r²SCAN gives V4Pt2CN in P-3m1 a wavelength of the dip in R(λ) of 720 nm and a reflectance at the dip of 60 %.
r²SCAN predicts that CaPd4As3 in P4/mmm has a wavelength of the dip in R(λ) of 460 nm and a reflectance at the dip of 37 %.